Computed values

PBE+D4 gives GaAl₅As₆ (space group Pmm2) (-3% biaxial strain in the (001) plane) a CBM effective mass of 0.34 m₀.

DFT (PBE) predicts that Mn₂FePtCu₄ (space group Pmm2) has a density of states within about 0.2 eV of the Fermi energy of 0.571 states/eV per atom, a spin polarization around the Fermi energy of -25.69 % and a maximum spin magnetic moment on a single atom of 3.635 Bohr magnetons.

SevenNet-l3i5 (machine-learned potential) predicts that TiTa₂W₂Cr (space group C2/m) (+1.2% uniaxial strain along [100]) has a strain-induced change in total energy of 0.994 meV per atom and a stress along the uniaxial loading direction (positive for tension) of 1.642 GPa.

DFT (PBEsol) gives In₂Ga₃AlAs₆ (space group P1) (remark: doubtful: it relaxed to a cell whose proportions differ from the given one's by over 8%) a CBM effective mass of 0.02 m₀.